DFT results

| compound | space group | case | theory | remark | surface energy γ [J m-2] |
|---|---|---|---|---|---|
| Na3V2Mn2H12 | P-4 | (201) surface | r²SCAN+rVV10 | perhaps lowered by a distortion | 0.60 |
| Sn3FeCa (110) surface | Pm-3n | - | r²SCAN | perhaps lowered by a distortion | 0.66 |